First-principles data

amorphous Ga-Zn oxide (Ga:Zn = 2:1), O atom (bonded to 2 Ga and 1 Zn; 3.70 Å from the defect) at interstitial H (charge -1; as a hydroxyl; nearest metals Ga at 2.4 Å, Zn at 2.4 Å, Zn at 2.5 Å, Ga at 3.0 Å and Ga at 3.4 Å) / r2SCAN (remark: not checked against measurements; a learned potential made the glass; metals trap two of the electrons; includes a lasting rearrangement of the glass; without the cell's charged background, about 0.2 eV higher per unit of positive charge; with the core hole its sign may differ) / initial-state ΔBE(O 1s) vs. the O mean in the defect-free film -0.20 eV / initial-state contribution to the O 1s binding energy shift, referenced to the same atom with no defect present 0.25 eV
a-InGaZnO (In:Ga:Zn = 1:2:1), O atom (bonded to 1 In and 2 Ga; 3.41 Å from the defect) at interstitial H (charge -1; as H on metal; nearest metals Ga at 1.6 Å, Zn at 2.1 Å, In at 2.8 Å, Zn at 3.0 Å and Zn at 3.2 Å) / r2SCAN (remark: not checked against measurements; a learned potential made the glass; usually not the lowest form at this charge; without the cell's charged background, about 0.2 eV higher per unit of positive charge; with the core hole its sign may differ) / initial-state ΔBE(O 1s) vs. the O mean in the defect-free film -0.57 eV / initial-state contribution to the O 1s binding energy shift, referenced to the same atom with no defect present -0.05 eV
amorphous In-Ga-Zn oxide (In:Ga:Zn = 3:1:2), O atom (bonded to 3 In; 3.22 Å from the defect) at interstitial H (charge -1; as H on metal; nearest metals Zn at 1.7 Å, In at 1.8 Å, In at 2.8 Å, In at 2.8 Å and Ga at 3.4 Å) / r2SCAN (remark: not checked against measurements; a learned potential made the glass; usually not the lowest form at this charge; without the cell's charged background, about 0.2 eV higher per unit of positive charge; with the core hole its sign may differ) / initial-state ΔBE(O 1s) vs. the O mean in the defect-free film -0.64 eV / initial-state contribution to the O 1s binding energy shift, referenced to the same atom with no defect present 0.07 eV
a-InGaZnO (In:Ga:Zn = 1:4:1), O atom (bonded to 3 Ga; 3.13 Å from the defect) at an O vacancy (charge 0; the missing O was bonded to 1 In and 2 Ga; nearest metals Ga at 1.8 Å, In at 1.8 Å, Ga at 2.6 Å, Ga at 3.3 Å and Ga at 3.3 Å) / r2SCAN (remark: not checked against measurements; a learned potential made the glass; with the core hole its sign may differ) / initial-state ΔBE(O 1s) vs. the O mean in the defect-free film -0.34 eV / initial-state contribution to the O 1s binding energy shift, referenced to the same atom with no defect present 0.02 eV
amorphous ternary oxide containing indium and gallium in a mole ratio of 1 to 5, O atom (bonded to 3 Ga; 3.17 Å from the defect) at an O vacancy (charge 0; the missing O was bonded to 1 In and 2 Ga; nearest metals Ga at 1.3 Å, Ga at 1.4 Å, In at 2.6 Å, Ga at 3.3 Å and In at 3.7 Å) / r2SCAN (remark: not checked against measurements; a learned potential made the glass; with the core hole its sign may differ) / initial-state ΔBE(O 1s) vs. the O mean in the defect-free film 0.07 eV / initial-state contribution to the O 1s binding energy shift, referenced to the same atom with no defect present 0.06 eV
amorphous ternary oxide containing indium and gallium in a mole ratio of 1 to 1, O atom (bonded to 3 Ga; 3.85 Å from the defect) at an O vacancy with one H 2.1 Å away (charge -1; as H on metal; the missing O was bonded to 3 Ga; the metals nearest to the vacant site are Ga at 1.7 Å, In at 1.7 Å, Ga at 2.7 Å, Ga at 3.3 Å and Ga at 3.4 Å) / r2SCAN (remark: not checked against measurements; a learned potential made the glass; metals trap two of the electrons, and in HSE06 such forms are almost never as stable as charge +1; includes a lasting rearrangement of the glass; without the cell's charged background, about 0.2 eV higher per unit of positive charge; with the core hole its sign may differ) / initial-state ΔBE(O 1s) vs. the O mean in the defect-free film -0.27 eV / initial-state contribution to the O 1s binding energy shift, referenced to the same atom with no defect present -0.03 eV
a-InGaZnO (In:Ga:Zn = 2:3:1), O atom (bonded to 3 In and 1 Ga; 3.15 Å from the defect) at an O vacancy holding one H (charge +1; as H on metal; the missing O was bonded to 2 In and 2 Ga; nearest metals In at 2.1 Å, Ga at 2.2 Å, Ga at 2.4 Å, In at 2.5 Å and Zn at 2.9 Å) / r2SCAN (remark: not checked against measurements; a learned potential made the glass; without the cell's charged background, about 0.2 eV higher per unit of positive charge; with the core hole its sign may differ) / initial-state ΔBE(O 1s) vs. the O mean in the defect-free film 0.24 eV / initial-state contribution to the O 1s binding energy shift, referenced to the same atom with no defect present -0.04 eV
amorphous In-Zn oxide (In:Zn = 2:1), O atom (bonded to 4 In; 3.22 Å from the defect) at interstitial H (charge -1; as a hydroxyl; nearest metals Zn at 2.5 Å, In at 2.5 Å, Zn at 2.5 Å, In at 2.9 Å and Zn at 3.1 Å) / r2SCAN (remark: not checked against measurements; a learned potential made the glass; it may ionize in a larger cell; metals trap two of the electrons, and in HSE06 such forms are almost never as stable as charge +1; without the cell's charged background, about 0.2 eV higher per unit of positive charge; with the core hole its sign may differ) / initial-state ΔBE(O 1s) vs. the O mean in the defect-free film -0.53 eV / initial-state contribution to the O 1s binding energy shift, referenced to the same atom with no defect present 0.35 eV